Computed values

When a Sn–C defect pair (Sn(Hf)–C(O)) in baddeleyite-type HfO2 (net charge -1, electron spin 1/2, host O site with 4 bonds to Hf averaging 2.20 Å, symmetry close to C1) is calculated with r2SCAN on HSE06 geometries (remark: this charge is never the stable one), the net spin magnetization summed over all C sites is 0.72 electrons, the net spin magnetization summed over all Hf sites is 0.11 electrons, the net spin magnetization summed over all O sites is 0.18 electrons and the net spin magnetization summed over all Sn sites is -0.01 electrons.